Calculated properties

Compound  Symmetry  Theory  Calculated smallest direct gap [eV]
AgSbS  Pnma  HSE  0.898